Calculated properties

crystal; space group; case; functional; remark; defect formation energy [eV]
ordered Mg2.5Zn0.5Ag2; P4/mmm, No. 123; neutral Zn vacancy (VZn), 40-atom cell, from the pure elements; AM05; doubtful: it includes the strain energy of another functional's geometry; 0.53
La2Rh4AlGe3; P-4m2, No. 115; neutral Rh vacancy (VRh) (site 1 of 3), 30-atom cell, from the pure elements; PBEsol; -; 1.96
In2AlP3; Pm; neutral P vacancy (site 6 of 6), 24-atom cell, from the pure elements; r2SCAN; -; 3.49
CuTiGe; P63mc, No. 186; neutral Cu vacancy (VCu), 36-atom cell, from the pure elements; PBEsol; -; 0.42